DFT results

When neutral Ga on the Pd site (site 1 of 3) in La2Pd3NiGa2 (space group #156) (32-atom cell) is calculated with DFT (r2SCAN), the average nearest-neighbor outward relaxation at the defect site is 0.009 angstrom and the largest host-atom relaxation distance is 0.079 angstrom.